Simulation summary

With PBEsol, we obtain for ordered SnCdSe1.5Te0.5 (space group Pm, #6) (in the Zn2Cd2Se3Te lattice) an average nearest-neighbour interatomic distance of 2.866 Å and a mean Sn-site bond distance (CN = 4) of 2.981 Å.

Calculations on YCrO3 (space group R-3c, #167) (in the LaCrO3 lattice) with PBEsol yield an average nearest-neighbour interatomic distance of 2.046 Å and a mean Y-site bond distance (CN = 3) of 2.224 Å.

With PBEsol, we obtain for AgVF6 (space group C2/m, #12) (+2% strain along [010], no Poisson relaxation) an average nearest-neighbour interatomic distance of 1.860 Å, a shortest bond length from F to its first coordination sphere of 1.790 Å and a maximum first-shell bond length around fluorine of 1.795 Å.

With r2SCAN, we obtain for Bi2OS2 (space group Ibam) (+1.5% shear strain between [100] and [001]) an average nearest-neighbour interatomic distance of 2.439 Å, a shortest bond length from Bi to its first coordination sphere of 2.308 Å and a maximum first-shell bond length around bismuth of 2.378 Å.

Calculations on ordered GaP0.5Sb0.5 (space group Pmc2_1, #26) (in the Al2PSb lattice) with HSE06 yield an average nearest-neighbour interatomic distance of 2.452 Å and a mean Ga-site bond distance (CN = 4) of 2.521 Å.

With r2SCAN, we obtain for YRhCoP2 (space group I-4m2, #119) (in the CaRhCoP2 lattice) an average nearest-neighbour interatomic distance of 2.469 Å and a mean Y-site bond distance (CN = 16) of 3.068 Å.

With r2SCAN, we obtain for MgCdZnO3 (space group P3m1, #156) (biaxially strained by -1.5% in the (0001) plane, cell otherwise fixed) an average nearest-neighbour interatomic distance of 1.981 Å, a shortest bond length from Cd to its first coordination sphere of 2.153 Å and a maximum first-shell bond length around cadmium of 2.181 Å.

Calculations on ordered GaP0.6Sb0.4 (space group R3m, #160) (+1.6% strain along [11-20], no Poisson relaxation) with PBEsol yield an average nearest-neighbour interatomic distance of 2.415 Å, a shortest bond length from Ga to its first coordination sphere of 2.350 Å and a maximum first-shell bond length around gallium of 2.649 Å.

With HSE06, we obtain for BaSrAsI (space group R3m, #160) (biaxially strained by +1.6% in the (11-20) plane, cell otherwise fixed) an average nearest-neighbour interatomic distance of 3.288 Å, a shortest bond length from I to its first coordination sphere of 3.628 Å and a maximum first-shell bond length around iodine of 3.796 Å.

With r2SCAN, we obtain for LaPtSbO6 (space group P312, #149) (biaxially strained by +1.6% in the (0001) plane, cell otherwise fixed) an average nearest-neighbour interatomic distance of 2.068 Å, a shortest bond length from O to its first coordination sphere of 2.014 Å and a maximum first-shell bond length around oxygen of 2.032 Å.

With r²SCAN+D3(BJ), we obtain for ordered Bi2Te1.5S1.5 (space group Pmn2_1, #31) (+0.75% [010]/[100] shear strain) an average nearest-neighbour interatomic distance of 2.757 Å, a shortest bond length from Te to its first coordination sphere of 2.895 Å and a maximum first-shell bond length around tellurium of 3.359 Å.

With r2SCAN, we obtain for Ag3Al (space group Pm-3m, #221) (in the Ag3In lattice) an average nearest-neighbour interatomic distance of 2.962 Å and a mean Al-site bond distance (CN = 12) of 2.962 Å.

Calculations on Ru2CuAl (space group P4mm, #99) (in the Ag2CuAl lattice) with r2SCAN yield an average nearest-neighbour interatomic distance of 2.665 Å and a mean Ru-site bond distance (CN = 13) of 2.847 Å.

With HSE06, we obtain for rock salt BaO (space group Fm-3m, #225) (+4.5% [001]/[110] shear strain) an average nearest-neighbour interatomic distance of 2.765 Å, a shortest bond length from Ba to its first coordination sphere of 2.765 Å and a maximum first-shell bond length around barium of 2.765 Å.

Calculations on Li3NbO4 (space group I4/mmm, #139) (biaxially strained by +1.5% in the (110) plane, cell otherwise fixed) with r2SCAN yield an average nearest-neighbour interatomic distance of 2.012 Å, a shortest bond length from O to its first coordination sphere of 1.910 Å and a maximum first-shell bond length around oxygen of 2.380 Å.

With r2SCAN, we obtain for LaSc2Cu (space group P4mm, #99) (in the LaY2Cu lattice) an average nearest-neighbour interatomic distance of 3.138 Å and a mean distance between the Sc site and its first-shell neighbors of 3.462 Å.

Calculations on LaBiO4 (space group I4_1/a, #88) (in the LaSbO4 lattice) with r2SCAN yield an average nearest-neighbour interatomic distance of 2.079 Å and a mean Bi-site bond distance (CN = 4) of 2.008 Å.

With HSE06, we obtain for HgZnCdSe3 (space group Cc, #9) (+2% strain along [010], no Poisson relaxation) an average nearest-neighbour interatomic distance of 2.552 Å, a shortest bond length from Zn to its first coordination sphere of 2.486 Å and a maximum first-shell bond length around zinc of 2.508 Å.

With r2SCAN, we obtain for InGaAl4P2As4 (space group Cm) (on the lattice of InGaAl4P2Sb4) an average nearest-neighbour interatomic distance of 2.546 Å and a mean As-site bond distance (CN = 4) of 2.622 Å.

Calculations on CdSnO3 (space group Cmcm, #63) (in the SrSnO3 lattice) with HSE06 yield an average nearest-neighbour interatomic distance of 2.146 Å and a mean Cd-site bond distance (CN = 8) of 2.568 Å.

Calculations on P2Se (space group P21/m) (+1.5% biaxial strain in the (001) plane, other dimensions held) with r²SCAN+D3(BJ) yield an average nearest-neighbour interatomic distance of 2.277 Å, a shortest bond length from Se to its first coordination sphere of 2.325 Å and a maximum first-shell bond length around selenium of 2.325 Å.

Calculations on D023 Pd3In (biaxially strained by +2% in the (100) plane, cell otherwise fixed) with r2SCAN yield an average nearest-neighbour interatomic distance of 2.822 Å, a shortest bond length from In to its first coordination sphere of 2.820 Å and a maximum first-shell bond length around indium of 2.919 Å.

With r2SCAN, we obtain for YRhCuZn (space group F-43m, #216) (in the YRhPdZn lattice) an average nearest-neighbour interatomic distance of 2.804 Å and a mean Cu-site bond distance (CN = 8) of 2.804 Å.

Calculations on antifluorite Ca2Si (+4.5% strain along [001], no Poisson relaxation) with r2SCAN yield an average nearest-neighbour interatomic distance of 3.151 Å, a shortest bond length from Ca to its first coordination sphere of 3.151 Å and a maximum first-shell bond length around calcium of 3.151 Å.

With PBEsol, we obtain for ordered LuCl1.5I1.5 (space group P-6, #174) (in the La2Cl3I3 lattice) an average nearest-neighbour interatomic distance of 3.014 Å and a mean Lu-site bond distance (CN = 9) of 3.074 Å.

Calculations on ordered AlP0.2As0.8 (space group R3m, #160) (in the Ga5PAs4 lattice) with r2SCAN yield an average nearest-neighbour interatomic distance of 2.424 Å and a mean Al-site bond distance (CN = 4) of 2.435 Å.

With PBEsol, we obtain for Ag2In (space group C2/m, #12) (in the Mg2In lattice) an average nearest-neighbour interatomic distance of 3.004 Å and a mean Ag-site bond distance (CN = 12) of 3.157 Å.

With r2SCAN, we obtain for CaCo2SiSb (space group I4mm, #107) (biaxially strained by +2.4% in the (001) plane, cell otherwise fixed) an average nearest-neighbour interatomic distance of 2.488 Å, a shortest bond length from Sb to its first coordination sphere of 2.508 Å and a maximum first-shell bond length around antimony of 2.508 Å.

Calculations on Au2GeTe3 (space group Cmc2_1, #36) (in the Au2SiTe3 lattice) with r²SCAN+D3(BJ) yield an average nearest-neighbour interatomic distance of 2.590 Å and a mean Ge-site bond distance (CN = 4) of 2.599 Å.

Calculations on Ba2Zn3 (space group Immm, #71) (in the Ca2Zn3 lattice) with r2SCAN yield an average nearest-neighbour interatomic distance of 2.808 Å and a mean Ba-site bond distance (CN = 15) of 3.406 Å.

Calculations on ZrGe (space group Cmcm, #63) (in the ZrSi lattice) with r2SCAN yield an average nearest-neighbour interatomic distance of 2.616 Å and a mean Ge-site bond distance (CN = 9) of 2.733 Å.

With r2SCAN, we obtain for Nb2AlC (space group R3m, #160) (in the Nb2GaC lattice) an average nearest-neighbour interatomic distance of 2.341 Å and a mean Al-site bond distance (CN = 13) of 3.013 Å.